Simulation summary

r2SCAN+rVV10 predicts that tantalum pentoxide (Ta2O5) (space group C2/m) has a mean on site force constant (Ta) of 514 N/m and a mean on site force constant (O) of 242 N/m. r2SCAN+rVV10 predicts that vanadium pentoxide (V2O5) (space group C2/m) has a mean on site force constant (V) of 621 N/m and a mean on site force constant (O) of 268 N/m. r2SCAN+U predicts that delafossite cuprous ferrite has a mean on site force constant (Cu) of 170 N/m, a mean on site force constant (Fe) of 225 N/m and a mean on site force constant (O) of 217 N/m. r2SCAN+rVV10 gives Se2F (space group P1) a mean on site force constant (Se) of 158 N/m and a mean on site force constant (F) of 84 N/m. r2SCAN+U+rVV10 predicts that molybdenum tribromide (MoBr3) (space group P63/mcm) has a mean on site force constant (Mo) of 209 N/m and a mean on site force constant (Br) of 88 N/m. r2SCAN+U gives Sc2AlMoO6 (space group R3) a mean on site force constant (Sc) of 254 N/m, a mean on site force constant (Al) of 266 N/m, a mean on site force constant (Mo) of 384 N/m and a mean on site force constant (O) of 216 N/m. r2SCAN meta-GGA predicts that UVSe3 (space group Pnma) has a mean on site force constant (U) of 120 N/m, a mean on site force constant (V) of 115 N/m and a mean on site force constant (Se) of 109 N/m. r2SCAN meta-GGA predicts that Ba3ZnO4 (space group R-3c) has a mean on site force constant (Ba) of 93 N/m, a mean on site force constant (Zn) of 210 N/m and a mean on site force constant (O) of 105 N/m. r2SCAN meta-GGA gives C15 NbCr2 (space group Fd-3m) a mean on site force constant (Nb) of 176 N/m and a mean on site force constant (Cr) of 181 N/m. r2SCAN+U predicts that KFe(HPO3)2 (space group P63mc) has a mean on site force constant (K) of 29 N/m, a mean on site force constant (Fe) of 253 N/m, a mean on site force constant (H) of 165 N/m, a mean on site force constant (P) of 964 N/m and a mean on site force constant (O) of 333 N/m. r2SCAN+rVV10 gives MnC10O2N8H8 (space group P-1) a mean on site force constant (Mn) of 131 N/m, a mean on site force constant (C) of 860 N/m, a mean on site force constant (O) of 315 N/m, a mean on site force constant (N) of 663 N/m and a mean on site force constant (H) of 226 N/m. r2SCAN meta-GGA predicts that Sr2(CN2)F2 (space group P-3m1) has a mean on site force constant (Sr) of 122 N/m, a mean on site force constant (C) of 855 N/m, a mean on site force constant (N) of 478 N/m and a mean on site force constant (F) of 75 N/m. r2SCAN+rVV10 gives IrTe6I3 (space group R-3c) a mean on site force constant (Ir) of 249 N/m, a mean on site force constant (Te) of 116 N/m and a mean on site force constant (I) of 43 N/m. r2SCAN meta-GGA gives cesium hydrogen selenate (CsHSeO4) (space group P21/c) a mean on site force constant (Cs) of 29 N/m, a mean on site force constant (H) of 197 N/m, a mean on site force constant (Se) of 956 N/m and a mean on site force constant (O) of 292 N/m. r2SCAN+rVV10 predicts that TlCuSe (space group P4/nmm) has a mean on site force constant (Tl) of 30 N/m, a mean on site force constant (Cu) of 34 N/m and a mean on site force constant (Se) of 81 N/m. r2SCAN meta-GGA gives Y3RuO7 (space group Amm2) a mean on site force constant (Y) of 205 N/m, a mean on site force constant (Ru) of 571 N/m and a mean on site force constant (O) of 189 N/m. r2SCAN meta-GGA predicts that Fe3PtN (space group Pm-3m) has a mean on site force constant (Fe) of 167 N/m, a mean on site force constant (Pt) of 124 N/m and a mean on site force constant (N) of 259 N/m. r2SCAN meta-GGA gives Mg2HgZnS4 (space group I-42m) a mean on site force constant (Mg) of 113 N/m, a mean on site force constant (Hg) of 70 N/m, a mean on site force constant (Zn) of 106 N/m and a mean on site force constant (S) of 131 N/m. r2SCAN meta-GGA predicts that TlCoUS3 (space group Cmcm) has a mean on site force constant (Tl) of 16 N/m, a mean on site force constant (Co) of 108 N/m, a mean on site force constant (U) of 189 N/m and a mean on site force constant (S) of 105 N/m. r2SCAN meta-GGA gives Ti2In5 (space group P4/mbm) a mean on site force constant (Ti) of 108 N/m and a mean on site force constant (In) of 92 N/m. r2SCAN+U predicts that SrZnCoF6 (space group P-31c) has a mean on site force constant (Sr) of 122 N/m, a mean on site force constant (Zn) of 184 N/m, a mean on site force constant (Co) of 217 N/m and a mean on site force constant (F) of 97 N/m. r2SCAN+U gives Ca2V3O8 (space group C2/m) a mean on site force constant (Ca) of 137 N/m, a mean on site force constant (V) of 370 N/m and a mean on site force constant (O) of 211 N/m. r2SCAN+rVV10 gives Na3SbSe3 (space group P213) a mean on site force constant (Na) of 27 N/m, a mean on site force constant (Sb) of 149 N/m and a mean on site force constant (Se) of 75 N/m. r2SCAN meta-GGA predicts that Mg2PdF8 (space group C2/m) has a mean on site force constant (Mg) of 167 N/m, a mean on site force constant (Pd) of 782 N/m and a mean on site force constant (F) of 152 N/m.